Compound & Space group & Case & Functional & Remark & Result \\
\hline
sapphire (Al2O3) & - & Ru_{Al}, total magnetic moment 2 μB for q = +1 and 1 μB for q = 0 & r²SCAN & from an extrapolated curve; such barriers missed their lab check, and real ones can be far lower & classical hole-capture energy barrier from the crossing of the configuration-coordinate curves, initial charge 0 0.41 eV \\
bare Cu2O(111) & - & ordered monolayer of the carboxylic acid C11H5F17O2 (R-COOH → RCOO* + H*, R = 1H,1H,2H,2H-perfluorodecyl, H* on a surface anion) & optB88-vdW on rev-vdW-DF2 geometries & this kind of calculation missed its lab check; a non-stoichiometric surface may be more stable; at one density or more, includes a rearrangement of the surface; at one density or more, protons moved, so the layer isn't quite the equation's product; at one density or more, the reference surface relaxed to a lower form & packing density with the lowest energy per molecule among 1.61, 2.15 and 3.23 3.23 molecules/nm² \\
gas-phase reaction WOF4(NH3) → WOF4 + NH3 & - & - & a collision-limit estimate on PBE0-D3(BJ) & not checked against measurements & maximum possible log10 k∞ at 200 °C, k∞ in s⁻¹ 6.4; maximum possible log10 k∞ at 300 °C, k∞ in s⁻¹ 8.3; maximum possible log10 k∞ at 400 °C, k∞ in s⁻¹ 9.6 \\
Si4O5N2 on Si(001) & - & O atom (bonded to 3 Si at 1.77 to 1.80 Å; 0.2 Å from the defect's centre; 3.6 Å into the amorphous Si4O5N2 from the interface) at an N vacancy (charge +1; 3.7 Å into the amorphous Si4O5N2 from the interface) in a stack & PBEsol ΔSCF on HSE06 geometries & atoms' shifts narrowly missed their lab check; one small model of the interface; atoms move off their sites & XPS binding-energy shift of O 1s from the same atom's defect-free value 3.10 eV; initial-state contribution to the O 1s core-level shift relative to the same atom without the defect 3.45 eV; final-state contribution to the O 1s core-level shift relative to the same atom without the defect -0.35 eV \\
Si & Fd-3m & Ga dopant on the Si lattice site at the Shockley partial with 90° between its line and Burgers vector, Burgers vector 1/6⟨112⟩, line along ⟨110⟩, glide plane (111), core structure: glide set, with the single-period reconstruction, one defect per 15.4 Å of line & r²SCAN & this method missed its lab check & binding energy to the dislocation (positive = attractive) at a Fermi level 0.08 eV above the VBM 0.35 eV; binding energy to the dislocation (positive = attractive) at a Fermi level 0.59 eV above the VBM 0.35 eV \\
gaseous Ga(NH2) & - & - & PBE0-D3(BJ) & - & central-atom-to-ligand Ga-N distance 1.865 Å; IAO atomic charge at the Ga centre 0.38 e; Bader charge of the central Ga atom 0.61 e \\
lithium- and titanium-codoped wurtzite GaN, with 2.08% and 4.17% of cation sites occupied, respectively & - & stress-free, Ga45Ti2LiN48 SQS supercell, one configuration & r²SCAN & not checked against measurements & unit-cell dimension a 3.191 Å; lattice constant c 5.182 Å \\
TiN(001)/a-SiO2/TiN(001) (+1.7 O/nm²) & - & Ti atom (bonded to 5 N at 2.02 to 2.12 Å; 2.2 Å into the electrode from the electrode's outer plane) in a stack & r2SCAN ΔSCF & atoms' shifts narrowly missed their lab check; one small model of the interface & Ti 2p3/2 XPS peak position in binding energy (EF = 0, calibrated to one measured peak) 454.89 eV; relative Ti 2p binding energy (mean line inside the electrode set to zero) -0.20 eV \\